(100)-oriented Ca3 N2 surface [No. 12], 12.1 Å film by r2SCAN → E<sub>vac</sub> − E<sub>CBM</sub> 1.87 eV
(100)-oriented Cd1 Hg2 S3 surface [No. 119], 4.1 Å film by optB88-vdW → E<sub>vac</sub> − E<sub>CBM</sub> 4.22 eV
(010)-oriented Al1 In4 P4 Sb1 surface [No. 44], 8.4 Å film by LDA → E<sub>vac</sub> − E<sub>CBM</sub> 4.21 eV
Br1 Cs1, (10-10)-oriented film, about 13 Å thick, with K for the outermost Cs by PBEsol → E<sub>vac</sub> − E<sub>CBM</sub> 1.44 eV
(001)-oriented Ca3 N3 V1 surface [No. 63], 10.0 Å film by r2SCAN → E<sub>vac</sub> − E<sub>CBM</sub> 2.28 eV
(100)-oriented Cl2 Cs2 F4 Pt1 surface [No. 139], 13.9 Å film by HSE06 → E<sub>vac</sub> − E<sub>CBM</sub> 4.11 eV
(11-20)-oriented As1 Ca2 I1 surface [No. 166], 4.3 Å film by r2SCAN+rVV10 → E<sub>vac</sub> − E<sub>CBM</sub> 2.29 eV
(010)-oriented Nb2 Te3 surface [No. 12], 5.5 Å film by r2SCAN → E<sub>vac</sub> − E<sub>CBM</sub> 4.58 eV